According to PBEsol, an O vacancy in a stack of amorphous HfO2 sandwiched between TiN(001) electrodes (interface #1, 2.0 Å from the electrode's outermost atomic layer, first shell of 2 Hf and 1 Ti, 8.6×10¹³/cm²) (remark: one site in one model; only its sign was checked against measurements) has a ΔSBH for electrons (positive = increase in effective work function) of -0.04 eV.